First-principles data

crystal	symmetry	method	net magnetic moment [μB/atom]
Au2RuMoO6	P-1	r²SCAN+U	0.00